La4MgMo2O12 (P-1) was studied in r2SCAN+U, where its modulus of rigidity equals 53 GPa and its elastic modulus (E) equals 137 GPa.
Within r2SCAN, Y4Pd3Ga16 (P4/mmm) is found to have a modulus of rigidity of 46 GPa and an elastic modulus (E) of 119 GPa.
Within r2SCAN, SrB6 (Pm-3m) is found to have a modulus of rigidity of 120 GPa and an elastic modulus (E) of 285 GPa.
L21 Au2TiIn was studied in r2SCAN, where its modulus of rigidity equals 28 GPa and its elastic modulus (E) equals 79 GPa.
NbRhGe (Pnma) was studied in r2SCAN, where its modulus of rigidity equals 99 GPa and its elastic modulus (E) equals 258 GPa.
Within r2SCAN, Co2FeAl (Fm-3m) is found to have a modulus of rigidity of 121 GPa and an elastic modulus (E) of 303 GPa.
Pb2P2S6 (P21/c) was studied in r2SCAN+rVV10, where its modulus of rigidity equals 17 GPa and its elastic modulus (E) equals 45 GPa.
Within r2SCAN+rVV10, TaFeSi (Pnma) is found to have a modulus of rigidity of 116 GPa and an elastic modulus (E) of 293 GPa.
Within r2SCAN, CsErZnTe3 (Cmcm) is found to have a modulus of rigidity of 13 GPa and an elastic modulus (E) of 33 GPa.
MnMoTeO6 (P2_12_12) was studied in r2SCAN+U+rVV10, where its modulus of rigidity equals 32 GPa and its elastic modulus (E) equals 83 GPa.
Within r2SCAN, Ca3PbSe4 (Pmmm) is found to have a modulus of rigidity of 33 GPa and an elastic modulus (E) of 82 GPa.
cubic Laves phase SrPt2 was studied in r2SCAN+rVV10, where its modulus of rigidity equals 59 GPa and its elastic modulus (E) equals 155 GPa.
Within r2SCAN+rVV10, rock-salt YP (Fm-3m) is found to have a modulus of rigidity of 65 GPa and an elastic modulus (E) of 159 GPa.
V4FeGa (C2/m) was studied in r2SCAN, where its modulus of rigidity equals 88 GPa and its elastic modulus (E) equals 222 GPa.
In3Se2 (R-3m) was studied in r2SCAN+rVV10, where its modulus of rigidity equals 21 GPa and its elastic modulus (E) equals 54 GPa.
ordered Mg0.2Zn0.8O (P3m1) was studied in r2SCAN, where its modulus of rigidity equals 44 GPa and its elastic modulus (E) equals 119 GPa.